We ran r2SCAN+rVV10 on a short-circuited Al(111)/wurtzite Al0.67Sc0.33N(0001)/Al(111) capacitor (8 cation planes thick, ordered alloy with zigzag chains of the rarer cation, fcc Al strained to fit the film, abrupt single-domain model, with 1/3 F added for each outermost cation at its top interface, polarized away from the top interface, at the interface that the polarization points away from) (remark: not checked against measurements; an electrode reconstructed) and found that its largest outward offset of the film's N from its terminal cation layer is 0.67 Å.